formula, space group, case, method, remark, ΔHf [eV atom⁻¹], measured
HfTiN2, R-3m, -, r2SCAN, -, -1.97, -
Na2O, P-3m1, -, PBEsol+D3(BJ), doubtful: it includes the strain energy of another functional's geometry, -1.13, "Na2O (α, cubic): formation enthalpy = -418 kJ/mol (298 K)"
PtTaSi, Cmcm, -, MS-B86bl, -, -0.57, -
Ga4Pd3PtSr2, P-4m2, -, SCAN, doubtful: it includes the strain energy of another functional's geometry, -0.84, -
Co2IrZr3, P-3m1, -, r2SCAN, not the ground state; doubtful: it includes the strain energy of another functional's geometry, -0.57, -
Nb12As3P, Fm-3, -, SG4, -, -0.47, -
La4SeS4, C2/m, -, PET-MAD-S 1.6 (machine-learned potential), -, -2.42, -
Pd3V2, I4/mmm, -, MACE-MPA-0 (machine-learned potential), -, -0.22, -
CsGeS3, P-1, -, r2SCAN, -, -0.80, -
FeRuLaSi2, I-4m2, -, PET-OMat-S (machine-learned potential), -, -0.72, -
GaAl3CoRuSc3, Pm, Pm order with 33% unlike pairs, PET-OMat-S (machine-learned potential), -, -0.55, -
Zn3Ni2Zr, P6/mmm, -, RPA@r²SCAN, -, -0.34, -